Q: What does HSE06 give for K2Ba2NpO6 (C2/m, no. 12)?
A: The computed minimum vertical gap between the valence and conduction bands is 4.15 eV.

Task: estimate the HSE06 result for Rb3ThU2O9 (P3m1).
Answer: computed minimum vertical gap between the valence and conduction bands 2.90 eV